DFT results

Rh2AlGa in Fm-3m, 1 + 1 superlattice by LDA => theoretical bandgap energy 0.00 eV